Computed values

When a Ti$_{3}$InN(100) (Pm$\bar{3}$m)/LiI(100) (Fm$\bar{3}$m) stack is calculated with r2SCAN+rVV10 with HSE06 band edges (remark: this method failed a lab check: a barrier's change between two metals on one substrate), the electron injection barrier is 1.83 eV and the hole injection barrier is 3.13 eV.